The (001) surface of Pd-Au compound PdAu4 (C2/m) (18.0 Å film) was studied in LDA, where its density of electronic states g(E) within roughly 0.2 eV on either side of the Fermi level equals 0.351 states/eV per atom.

A freestanding sheet of In4Ga2Se5S (Cm) (2 layers) was studied in HSE06@PBE (remark: doubtful), where its ionization potential equals 6.08 eV.

Within PBEsol, V substituting for Ti in pyrophanite (MnTiO3) (R-3) (1 in 8) is found to have a theoretical largest spacing between adjacent energy levels near the Fermi level of 0.523 eV and a theoretical gap between the highest occupied and lowest unoccupied levels of 0.112 eV.

ordered InTe0.5Se0.5 (P63mc) was studied in r²SCAN+D3(BJ), where its theoretical smallest direct gap equals 0.581 eV.

Within PBE, the (001) surface of scheelite-type HfSiO4 (I41/a) (10.5 Å film) is found to have an ionization potential of 7.43 eV.

LaThW2B8 (lanthanum thorium tungsten boride) (Amm2) was studied in PBEsol, where its density of electronic states g(E) within roughly 0.4 eV on either side of the Fermi level equals 0.237 states/eV per atom and its ΔE_mix vs. Cmmm ThWB4 and Cmmm LaWB4 equals -3.308 meV per atom.

A substitutional germanium impurity at the aluminum site (GeAl) in orthorhombic CsAlH4 (1 in 4) was studied in PBE (remark: doubtful), where its ΔE_sub equals 2.04 eV.

Sn substituting for Ta in TaTi3Si4 (Pmmm) (1 in 4) was studied in PBEsol, where its ΔE_sub equals 1.67 eV.

ordered Cd0.75Zn0.25Se (P-43m) was studied in PBE, where its V/N equals 28.1 Å3/atom.

Within SevenNet-0+D3(BJ) (machine-learned potential), neutral gallium on the antimony site (GaSb) in cubic GaSb (32-atom cell, Ga-rich) is found to have an E_f of 0.49 eV.

Within PBE+D3(BJ), the (101) surface of Bi2O2S (I4/mmm) (7.3 Å film) (remark: doubtful: it includes the strain energy of another functional's geometry) is found to have a surface energy of 0.63 J m-2.

In3GaAlSb5 (indium gallium aluminum antimonide) (R3m) was studied in PET-OMat-S (machine-learned potential), where its lowest optical phonon frequency at Γ (imaginary shown as negative) equals 22.26 cm⁻¹.

Neutral aluminum on the antimony site (AlSb) (next to 3 Al and 1 Ga) in Ga2Al3As3Sb2 (P1) (30-atom cell, from the pure elements) was studied in PBE, where its E_f equals 2.11 eV.

The (11-20) surface of Cd2Zn3S5 (R3m) (7.8 Å film) was studied in PBEsol, where its average nearest-neighbour interatomic distance equals 2.315 angstrom, its distance between the top and bottom atomic planes of the slab equals 6.520 angstrom and its minimum distance between any two atoms equals 2.246 angstrom.

HfSnS2Se2 (Pm) was studied in PBE+D3(BJ), where its cell length a equals 5.976 angstrom, its b lattice parameter equals 3.669 angstrom, its unit-cell edge length c equals 6.543 angstrom, its crystal density equals 6.012 g cm⁻³, its average nearest-neighbour interatomic distance equals 2.582 angstrom and its conventional unit cell angle β equals 90.89 °.

Ta substituting for W in WMoO6 (Pm) (1 in 4) was studied in LDA, where its total magnetic moment per cell equals 0.999 Bohr magnetons and its largest single-site spin moment (m_max) equals 0.445 Bohr magnetons.